First-principles data

Formula; Symmetry; System; Method; Remark; Work function [eV]; observed
HfSe6TiZr; P312, No. 149; sheet, N = 2 layers; PBE+D3(BJ); -; 5.30; -
NaBi; P4/mmm; (110) surface, 12.0 Å film; r2SCAN+rVV10; -; 3.65; -
CuSe2; Pnnm; (010) surface, 9.2 Å film; DFT (PBEsol); -; 5.11; -
MoSi8W3; Immm, No. 71; (010) surface plane, film 11.8 angstroms in thickness; vdW-DF-cx; -; 4.48; -
hcp Ru; P63/mmc; (0001) surface, 6.4 Å film; DFT-LDA; -; 5.35; work function 5.4 eV (hcp, single crystal, (0001) face)
Ag2Li; P2/m, No. 10; (001) surface plane, film 6.7 angstroms in thickness; PBE+D3; -; 4.04; -
ZrTa2C3; P-3m1; (10-10) surface, 11.0 Å film; DFT (PBE); -; 4.39; -
TiTaSi2; P-6m2; (11-20) surface, 7.3 Å film; DFT (PBEsol); -; 3.60; -
BiNaY; I4/mmm, No. 139; (100) surface plane, film 7.2 angstroms in thickness; DFT (PBEsol); -; 3.35; -
silica (SiO2); -; (110) film, approximately 9 Å thick, with Se on the outermost O sites; DFT (PBEsol); -; 3.44; -
MoS6Sn2; R-3, No. 148; sheet, N = 2 layers; DFT-LDA; doubtful: the cells may differ in a second way, such as a distortion that only some of them made, so their differences needn't come from the stated change; 6.08; -
GaMn; -; (101) film, roughly 9 Å in thickness, corresponding to a {111} face of the cubic parent; DFT (PBEsol); -; 4.62; -
CoRuSi2; P21, No. 4; (100) surface plane, film 13.7 angstroms in thickness; DFT (PBEsol); -; 4.53; -
HfZr5N6; C2/m; (010) surface, 14.5 Å film; DFT (PBEsol); -; 2.86; -
Al2GaSb3; Cm, No. 8; (010) surface plane, film 6.5 angstroms in thickness; DFT (PBEsol); -; 4.84; -
B2CoFe; Amm2, No. 38; (010) surface plane, film 4.3 angstroms in thickness; r2SCAN+rVV10; doubtful; 4.64; -